Simulation summary

complex of one oxygen vacancy and 2 hydrogen atoms near the a-HfO<sub>2</sub>/a-SiO<sub>2</sub> interface, d<sub>int</sub> = 1.2 Å (in a-HfO<sub>2</sub>, from interface #1) / HISS (remark: one site in one model; the passivant doesn't stay bonded at the defect; the same calculation in HSE06 missed its lab check) / (+4/+2) charge transition level above the VBM of amorphous HfO<sub>2</sub>: 3.32 eV
an O vacancy with added H near the interface of amorphous HfO2 on amorphous Al2O3, 0.1 Å into the amorphous Al2O3 from interface 1 / TASK (remark: one site in one model; a metastable level in HSE06; the glass itself may hold the carrier; the passivant doesn't stay bonded at the defect; the defect moves or rebonds away from this site; a nearby site is lower; a lower state of another sort isn't counted; includes a wider rearrangement of the stack; its depth differs with its charge; the same calculation in HSE06 missed its lab check) / (+3/+2) charge transition level above the VBM of amorphous HfO<sub>2</sub>: 5.17 eV